Calculated properties

DFT-PBEsol predicts that Ga2AlPSb2 (No. 156) has an electronic density of states near the Fermi level (within about 0.2 eV) of 0.049 states/eV per atom.